Computed values

- amorphous indium gallium zinc oxide with an atomic ratio of In:Ga:Zn = 2:1:1, O atom (neighbours Ga at 1.89 Å (which has 3 O), Zn at 1.98 Å (4 O), In at 2.09 Å (5 O); 2.6 Å from the defect) at an O vacancy (charge 0; the missing O was bonded to 2 In and 1 Ga; nearest metals Ga at 1.6 Å, In at 1.7 Å, In at 2.2 Å, Zn at 3.8 Å and In at 3.9 Å), 1 eV line broadening, absolute energy scale set by the measured peak of ZnO: r2SCAN with half a core hole (remark: not checked against measurements; a learned potential made the glass) absolute height of the 1st of 4 peaks in the oxygen K-edge absorption spectrum 0.67 Mb, σ_abs at O K-edge peak 2 of 4 0.83 Mb, absolute height of the 3rd of 4 oxygen K-edge absorption peaks 1.12 Mb, O K-edge XAS intensity at the top of peak 4 of 4 (as a cross section) 0.58 Mb
- amorphous In-Ga oxide (In:Ga = 2:1), O atom (neighbours Ga at 1.83 Å (which has 4 O), In at 2.12 Å (6 O), In at 2.18 Å (6 O)), defect-free, quenched sample 1, 1 eV broadening, energy scale calibrated to ZnO's measured peak: LAK with a full core hole on r2SCAN geometries (remark: not checked against measurements; a learned potential made the glass) absolute height of the 1st of 2 peaks in the oxygen K-edge absorption spectrum 0.91 Mb, σ_abs at O K-edge peak 2 of 2 0.92 Mb
- amorphous In-Zn-O with In:Zn = 1:2, O atom (neighbours Zn at 1.94 Å (which has 5 O), In at 2.10 Å (6 O), In at 2.14 Å (6 O), In at 2.28 Å (5 O)), no defects, quench #5, broadening = 1 eV, energy calibrated to expt. ZnO peak: r2SCAN with half a core hole (remark: not checked against measurements; a learned potential made the glass) absolute height of the 1st of 3 peaks in the oxygen K-edge absorption spectrum 0.87 Mb, σ_abs at O K-edge peak 2 of 3 0.88 Mb, absolute height of the 3rd of 3 oxygen K-edge absorption peaks 0.90 Mb
- amorphous In-Ga-O with In:Ga = 1:1, O atom (neighbours Ga at 1.90 Å (which has 4 O), In at 2.11 Å (5 O), In at 2.22 Å (6 O), Ga at 2.34 Å (6 O)), no defects, quench #6, broadening = 1 eV, energy calibrated to expt. ZnO peak: LAK with a full core hole on r2SCAN geometries (remark: not checked against measurements; a learned potential made the glass) absolute height of the 1st of 4 peaks in the oxygen K-edge absorption spectrum 1.04 Mb, σ_abs at O K-edge peak 2 of 4 0.74 Mb, absolute height of the 3rd of 4 oxygen K-edge absorption peaks 0.68 Mb, O K-edge XAS intensity at the top of peak 4 of 4 (as a cross section) 0.39 Mb
- amorphous In-Ga oxide (In:Ga = 1:2), O atom (neighbours Ga at 1.79 Å (which has 4 O), Ga at 1.89 Å (5 O), Ga at 2.00 Å (6 O)), defect-free, quenched sample 2, 1 eV broadening, energy scale calibrated to ZnO's measured peak: LAK with a full core hole on r2SCAN geometries (remark: not checked against measurements; a learned potential made the glass) absolute height of the 1st of 3 peaks in the oxygen K-edge absorption spectrum 1.40 Mb, σ_abs at O K-edge peak 2 of 3 0.86 Mb, absolute height of the 3rd of 3 oxygen K-edge absorption peaks 0.65 Mb
- amorphous In-Zn oxide (In:Zn = 1:3), O atom (neighbours Zn at 1.96 Å (which has 4 O), In at 2.08 Å (5 O), In at 2.15 Å (6 O), Zn at 2.26 Å (4 O)), defect-free, quenched sample 5, 1 eV broadening, energy scale calibrated to ZnO's measured peak: LAK with a full core hole on r2SCAN geometries (remark: not checked against measurements; a learned potential made the glass) absolute height of the 1st of 3 peaks in the oxygen K-edge absorption spectrum 1.03 Mb, σ_abs at O K-edge peak 2 of 3 0.69 Mb, absolute height of the 3rd of 3 oxygen K-edge absorption peaks 0.59 Mb
- amorphous indium gallium zinc oxide with an atomic ratio of In:Ga:Zn = 3:2:1, O atom (of a hydroxyl; neighbours Ga at 1.87 Å (which has 4 O), In at 2.07 Å (6 O); H at 1.019 Å; 1.02 Å from the defect) at interstitial H (charge +1; as a hydroxyl; nearest metals Ga at 2.4 Å, In at 2.6 Å, In at 2.9 Å, In at 2.9 Å and In at 3.1 Å), 1 eV line broadening, absolute energy scale set by the measured peak of ZnO: r2SCAN with a full core hole (remark: not checked against measurements; a learned potential made the glass; includes a lasting rearrangement of the glass) absolute height of the 1st of 2 peaks in the oxygen K-edge absorption spectrum 0.75 Mb, σ_abs at O K-edge peak 2 of 2 1.29 Mb
- amorphous Ga-Zn-O with Ga:Zn = 1:1, O atom (neighbours Ga at 1.82 Å (which has 4 O), Zn at 1.91 Å (4 O), Zn at 2.04 Å (4 O)), no defects, quench #7, broadening = 1 eV, energy calibrated to expt. ZnO peak: r2SCAN with a full core hole (remark: not checked against measurements; a learned potential made the glass) absolute height of the 1st of 3 peaks in the oxygen K-edge absorption spectrum 0.91 Mb, σ_abs at O K-edge peak 2 of 3 1.11 Mb, absolute height of the 3rd of 3 oxygen K-edge absorption peaks 0.42 Mb
- amorphous Ga-Zn-O with Ga:Zn = 1:2, O atom (of a hydroxyl; neighbours Ga at 1.89 Å (which has 4 O), Zn at 2.03 Å (4 O); H at 0.999 Å; 1.0 Å from the defect) at interstitial H (charge +1; as a hydroxyl; nearest metals Ga at 2.4 Å, Zn at 2.4 Å, Zn at 2.5 Å, Zn at 2.9 Å and Zn at 3.0 Å), 1 eV line broadening, absolute energy scale set by the measured peak of ZnO: r2SCAN with half a core hole (remark: not checked against measurements; a learned potential made the glass; includes a lasting rearrangement of the glass) absolute height of the 1st of 2 peaks in the oxygen K-edge absorption spectrum 0.93 Mb, σ_abs at O K-edge peak 2 of 2 1.37 Mb
- amorphous indium gallium zinc oxide with an atomic ratio of In:Ga:Zn = 1:1:2, O atom (of a hydroxyl; neighbours Zn at 2.03 Å (which has 4 O), Zn at 2.11 Å (5 O), In at 2.18 Å (6 O); H at 0.983 Å; 0.98 Å from the defect) at interstitial H (charge +1; as a hydroxyl; nearest metals In at 2.5 Å, Zn at 2.5 Å, Zn at 2.5 Å, Ga at 2.9 Å and In at 3.2 Å), 1 eV line broadening, absolute energy scale set by the measured peak of ZnO: r2SCAN with a full core hole (remark: not checked against measurements; a learned potential made the glass) absolute height of the 1st of 2 peaks in the oxygen K-edge absorption spectrum 1.48 Mb, σ_abs at O K-edge peak 2 of 2 0.73 Mb
- a-InGaZnO4 (cooling rate 3 K/ps), O atom (neighbours Ga at 1.87 Å (which has 5 O), Ga at 1.89 Å (4 O), Zn at 2.00 Å (4 O), In at 2.24 Å (6 O)), no defects, quench #8, broadening = 1 eV, energy calibrated to expt. ZnO peak: r2SCAN with a full core hole (remark: not checked against measurements; a learned potential made the glass) absolute height of the 1st of 2 peaks in the oxygen K-edge absorption spectrum 1.45 Mb, σ_abs at O K-edge peak 2 of 2 0.49 Mb
- amorphous indium gallium zinc oxide with an atomic ratio of In:Ga:Zn = 1:4:1, O atom (neighbours Ga at 1.82 Å (which has 4 O), In at 2.17 Å (6 O), Ga at 2.24 Å (5 O); 3.92 Å from the defect) at an O vacancy (charge +2; the missing O was bonded to 2 Ga and 1 Zn; nearest metals Ga at 2.2 Å, Zn at 2.5 Å, Ga at 2.9 Å, Ga at 3.0 Å and Ga at 3.2 Å), 1 eV line broadening, absolute energy scale set by the measured peak of ZnO: r2SCAN with a full core hole (remark: not checked against measurements; a learned potential made the glass; includes a lasting rearrangement of the glass) absolute height of the 1st of 4 peaks in the oxygen K-edge absorption spectrum 0.71 Mb, σ_abs at O K-edge peak 2 of 4 0.82 Mb, absolute height of the 3rd of 4 oxygen K-edge absorption peaks 1.05 Mb, O K-edge XAS intensity at the top of peak 4 of 4 (as a cross section) 0.36 Mb
- Ga2O3 with an amorphous structure, O atom (neighbours Ga at 1.84 Å (which has 4 O), Ga at 1.85 Å (4 O), Ga at 2.13 Å (5 O)), no defects, quench #7, broadening = 1 eV, energy calibrated to expt. ZnO peak: r2SCAN with half a core hole (remark: not checked against measurements; a learned potential made the glass) absolute height of the 1st of 4 peaks in the oxygen K-edge absorption spectrum 1.04 Mb, σ_abs at O K-edge peak 2 of 4 1.03 Mb, absolute height of the 3rd of 4 oxygen K-edge absorption peaks 0.98 Mb, O K-edge XAS intensity at the top of peak 4 of 4 (as a cross section) 0.54 Mb
- amorphous Ga-Zn-O with Ga:Zn = 5:1, O atom (neighbours Ga at 1.82 Å (which has 4 O), Ga at 1.90 Å (4 O), Zn at 2.03 Å (4 O)), no defects, quench #4, broadening = 1 eV, energy calibrated to expt. ZnO peak: r2SCAN with half a core hole (remark: not checked against measurements; a learned potential made the glass) absolute height of the 1st of 3 peaks in the oxygen K-edge absorption spectrum 1.12 Mb, σ_abs at O K-edge peak 2 of 3 1.04 Mb, absolute height of the 3rd of 3 oxygen K-edge absorption peaks 0.48 Mb
- amorphous In-Ga-O with In:Ga = 3:1, O atom (neighbours Ga at 1.97 Å (which has 6 O), In at 2.10 Å (5 O), In at 2.19 Å (6 O), In at 2.29 Å (6 O)), no defects, quench #7, broadening = 1 eV, energy calibrated to expt. ZnO peak: r2SCAN with a full core hole (remark: not checked against measurements; a learned potential made the glass) absolute height of the 1st of 2 peaks in the oxygen K-edge absorption spectrum 1.13 Mb, σ_abs at O K-edge peak 2 of 2 1.02 Mb
- amorphous Ga-Zn oxide (Ga:Zn = 2:1), O atom (neighbours Ga at 1.81 Å (which has 4 O), Zn at 1.93 Å (4 O), Zn at 1.93 Å (4 O)), defect-free, quenched sample 6, 1 eV broadening, energy scale calibrated to ZnO's measured peak: r2SCAN with a full core hole (remark: not checked against measurements; a learned potential made the glass) absolute height of the 1st of 2 peaks in the oxygen K-edge absorption spectrum 1.07 Mb, σ_abs at O K-edge peak 2 of 2 0.43 Mb
- amorphous indium gallium zinc oxide with an atomic ratio of In:Ga:Zn = 1:3:2, O atom (neighbours Ga at 1.82 Å (which has 4 O), Zn at 1.90 Å (4 O), In at 2.18 Å (5 O); 3.05 Å from the defect) at an O vacancy (charge 0; the missing O was bonded to 2 Ga and 1 Zn; nearest metals Ga at 1.7 Å, Ga at 1.7 Å, Zn at 2.8 Å, Ga at 3.2 Å and Ga at 3.3 Å), 1 eV line broadening, absolute energy scale set by the measured peak of ZnO: r2SCAN with a full core hole (remark: not checked against measurements; a learned potential made the glass) absolute height of the 1st of 2 peaks in the oxygen K-edge absorption spectrum 0.88 Mb, σ_abs at O K-edge peak 2 of 2 0.99 Mb
- amorphous In-Zn-O with In:Zn = 1:5, O atom (neighbours Zn at 1.89 Å (which has 4 O), Zn at 1.91 Å (4 O), Zn at 1.93 Å (4 O)), no defects, quench #1, broadening = 1 eV, energy calibrated to expt. ZnO peak: r2SCAN with half a core hole (remark: not checked against measurements; a learned potential made the glass) absolute height of the 1st of 2 peaks in the oxygen K-edge absorption spectrum 1.07 Mb, σ_abs at O K-edge peak 2 of 2 0.69 Mb
- amorphous In-Zn-O with In:Zn = 5:1, O atom (of a hydroxyl; neighbours In at 2.18 Å (which has 6 O), In at 2.19 Å (5 O), In at 2.32 Å (6 O); H at 0.983 Å; 0.98 Å from the defect) at interstitial H (charge +1; as a hydroxyl; nearest metals Zn at 2.3 Å, In at 2.4 Å, In at 2.4 Å, In at 2.6 Å and In at 3.7 Å), 1 eV line broadening, absolute energy scale set by the measured peak of ZnO: r2SCAN with half a core hole (remark: not checked against measurements; a learned potential made the glass) absolute height of the 1st of 2 peaks in the oxygen K-edge absorption spectrum 0.83 Mb, σ_abs at O K-edge peak 2 of 2 1.25 Mb
- In2O3 with an amorphous structure, O atom (neighbours In at 2.11 Å (which has 5 O), In at 2.15 Å (5 O), In at 2.19 Å (6 O)), no defects, quench #7, broadening = 1 eV, energy calibrated to expt. ZnO peak: r2SCAN with half a core hole (remark: not checked against measurements; a learned potential made the glass) absolute height of the 1st of 3 peaks in the oxygen K-edge absorption spectrum 1.15 Mb, σ_abs at O K-edge peak 2 of 3 0.84 Mb, absolute height of the 3rd of 3 oxygen K-edge absorption peaks 0.78 Mb
- amorphous indium gallium zinc oxide with an atomic ratio of In:Ga:Zn = 2:1:3, O atom (of a hydroxyl; neighbours Ga at 1.91 Å (which has 4 O), Zn at 2.23 Å (5 O), In at 2.30 Å (6 O); H at 1.012 Å; 1.01 Å from the defect) at interstitial H (charge +1; as a hydroxyl; nearest metals Ga at 2.2 Å, Zn at 2.4 Å, Zn at 2.6 Å, Ga at 2.9 Å and In at 2.9 Å), 1 eV line broadening, absolute energy scale set by the measured peak of ZnO: r2SCAN with a full core hole (remark: not checked against measurements; a learned potential made the glass) absolute height of the 1st of 3 peaks in the oxygen K-edge absorption spectrum 0.97 Mb, σ_abs at O K-edge peak 2 of 3 1.61 Mb, absolute height of the 3rd of 3 oxygen K-edge absorption peaks 0.39 Mb
- amorphous indium gallium zinc oxide with an atomic ratio of In:Ga:Zn = 5:1:6, O atom (neighbours Zn at 1.95 Å (which has 4 O), Zn at 2.01 Å (5 O), Zn at 2.04 Å (4 O), Zn at 2.07 Å (4 O)), no defects, quench #5, broadening = 1 eV, energy calibrated to expt. ZnO peak: LAK with a full core hole on r2SCAN geometries (remark: not checked against measurements; a learned potential made the glass) absorption cross-section at the only O K-edge peak 1.14 Mb
- amorphous indium gallium zinc oxide with an atomic ratio of In:Ga:Zn = 2:2:1, O atom (of a hydroxyl; neighbours In at 2.32 Å (which has 6 O), In at 2.34 Å (5 O), In at 2.35 Å (6 O); H at 0.989 Å; 0.99 Å from the defect) at interstitial H (charge +1; as a hydroxyl; nearest metals In at 2.7 Å, Zn at 2.9 Å, In at 3.0 Å, Zn at 3.0 Å and In at 3.0 Å), 1 eV line broadening, absolute energy scale set by the measured peak of ZnO: r2SCAN with a full core hole (remark: not checked against measurements; a learned potential made the glass; includes a lasting rearrangement of the glass) absolute height of the 1st of 3 peaks in the oxygen K-edge absorption spectrum 0.68 Mb, σ_abs at O K-edge peak 2 of 3 1.42 Mb, absolute height of the 3rd of 3 oxygen K-edge absorption peaks 0.53 Mb
- amorphous Ga-Zn oxide (Ga:Zn = 1:5), O atom (neighbours Zn at 1.93 Å (which has 4 O), Zn at 1.96 Å (4 O), Zn at 2.06 Å (5 O), Zn at 2.07 Å (5 O)), defect-free, quenched sample 2, 1 eV broadening, energy scale calibrated to ZnO's measured peak: r2SCAN with a full core hole (remark: not checked against measurements; a learned potential made the glass) absolute height of the 1st of 4 peaks in the oxygen K-edge absorption spectrum 0.83 Mb, σ_abs at O K-edge peak 2 of 4 0.88 Mb, absolute height of the 3rd of 4 oxygen K-edge absorption peaks 0.53 Mb, O K-edge XAS intensity at the top of peak 4 of 4 (as a cross section) 0.69 Mb
- amorphous In-Zn-O with In:Zn = 1:1, O atom (neighbours In at 2.07 Å (which has 5 O), In at 2.21 Å (6 O), In at 2.26 Å (6 O), In at 2.51 Å (5 O); 2.67 Å from the defect) at an O vacancy (charge 0; the missing O was bonded to 4 In; nearest metals In at 1.4 Å, In at 2.0 Å, In at 2.4 Å, In at 2.5 Å and Zn at 3.3 Å), 1 eV line broadening, absolute energy scale set by the measured peak of ZnO: r2SCAN with a full core hole (remark: not checked against measurements; a learned potential made the glass) absolute height of the 1st of 4 peaks in the oxygen K-edge absorption spectrum 0.81 Mb, σ_abs at O K-edge peak 2 of 4 0.77 Mb, absolute height of the 3rd of 4 oxygen K-edge absorption peaks 0.79 Mb, O K-edge XAS intensity at the top of peak 4 of 4 (as a cross section) 0.39 Mb
- amorphous In-Ga-Zn oxide (In:Ga:Zn = 1:2:1), O atom (neighbours Ga at 1.89 Å (which has 5 O), Zn at 2.04 Å (4 O), In at 2.19 Å (6 O), In at 2.32 Å (7 O)), defect-free, quenched sample 7, 1 eV broadening, energy scale calibrated to ZnO's measured peak: r2SCAN with half a core hole (remark: not checked against measurements; a learned potential made the glass) absolute height of the 1st of 4 peaks in the oxygen K-edge absorption spectrum 1.37 Mb, σ_abs at O K-edge peak 2 of 4 1.05 Mb, absolute height of the 3rd of 4 oxygen K-edge absorption peaks 0.60 Mb, O K-edge XAS intensity at the top of peak 4 of 4 (as a cross section) 0.47 Mb
- amorphous indium gallium zinc oxide with an atomic ratio of In:Ga:Zn = 5:1:3, O atom (of a hydroxyl; neighbours Zn at 2.02 Å (which has 4 O), Zn at 2.03 Å (4 O), Zn at 2.08 Å (4 O); H at 0.997 Å; 1.0 Å from the defect) at interstitial H (charge +1; as a hydroxyl; nearest metals Zn at 2.3 Å, Zn at 2.4 Å, Zn at 2.6 Å, In at 2.8 Å and Zn at 3.0 Å), 1 eV line broadening, absolute energy scale set by the measured peak of ZnO: LAK with a full core hole on r2SCAN geometries (remark: not checked against measurements; a learned potential made the glass) absolute height of the 1st of 2 peaks in the oxygen K-edge absorption spectrum 1.07 Mb, σ_abs at O K-edge peak 2 of 2 1.62 Mb
- amorphous In-Ga-Zn oxide (In:Ga:Zn = 2:1:2), O atom (neighbours Ga at 1.84 Å (which has 4 O), Ga at 1.85 Å (4 O), Zn at 1.98 Å (4 O)), defect-free, quenched sample 7, 1 eV broadening, energy scale calibrated to ZnO's measured peak: r2SCAN with half a core hole (remark: not checked against measurements; a learned potential made the glass) absolute height of the 1st of 2 peaks in the oxygen K-edge absorption spectrum 1.35 Mb, σ_abs at O K-edge peak 2 of 2 1.34 Mb
- amorphous In-Ga oxide (In:Ga = 1:5), O atom (neighbours Ga at 1.88 Å (which has 4 O), Ga at 1.92 Å (5 O), Ga at 1.92 Å (5 O)), defect-free, quenched sample 4, 1 eV broadening, energy scale calibrated to ZnO's measured peak: r2SCAN with half a core hole (remark: not checked against measurements; a learned potential made the glass) absolute height of the 1st of 3 peaks in the oxygen K-edge absorption spectrum 1.14 Mb, σ_abs at O K-edge peak 2 of 3 1.06 Mb, absolute height of the 3rd of 3 oxygen K-edge absorption peaks 1.03 Mb
- amorphous In-Zn-O with In:Zn = 2:1, O atom (neighbours In at 2.17 Å (which has 6 O), In at 2.20 Å (3 O), In at 2.23 Å (6 O), In at 2.34 Å (6 O); 3.5 Å from the defect) at an O vacancy (charge 0; the missing O was bonded to 3 In; nearest metals In at 1.7 Å, In at 1.8 Å, In at 2.8 Å, In at 3.3 Å and In at 3.7 Å), 1 eV line broadening, absolute energy scale set by the measured peak of ZnO: r2SCAN with a full core hole (remark: not checked against measurements; a learned potential made the glass) absolute height of the 1st of 3 peaks in the oxygen K-edge absorption spectrum 0.81 Mb, σ_abs at O K-edge peak 2 of 3 0.90 Mb, absolute height of the 3rd of 3 oxygen K-edge absorption peaks 0.82 Mb
- amorphous indium gallium zinc oxide with an atomic ratio of In:Ga:Zn = 3:1:1, O atom (neighbours Ga at 1.90 Å (which has 4 O), In at 2.09 Å (5 O), In at 2.22 Å (6 O), In at 2.43 Å (6 O); 2.0 Å from the defect) at an O vacancy (charge +2; the missing O was bonded to 2 In and 1 Ga; nearest metals Ga at 1.7 Å, In at 2.1 Å, In at 2.3 Å, In at 3.2 Å and Ga at 3.3 Å), 1 eV line broadening, absolute energy scale set by the measured peak of ZnO: LAK with a full core hole on r2SCAN geometries (remark: not checked against measurements; a learned potential made the glass) absolute height of the 1st of 2 peaks in the oxygen K-edge absorption spectrum 1.21 Mb, σ_abs at O K-edge peak 2 of 2 0.77 Mb
- amorphous indium gallium zinc oxide with an atomic ratio of In:Ga:Zn = 4:2:3, O atom (neighbours In at 2.07 Å (which has 5 O), In at 2.10 Å (6 O), In at 2.17 Å (6 O)), no defects, quench #5, broadening = 1 eV, energy calibrated to expt. ZnO peak: LAK with a full core hole on r2SCAN geometries (remark: not checked against measurements; a learned potential made the glass) absolute height of the 1st of 2 peaks in the oxygen K-edge absorption spectrum 0.93 Mb, σ_abs at O K-edge peak 2 of 2 0.83 Mb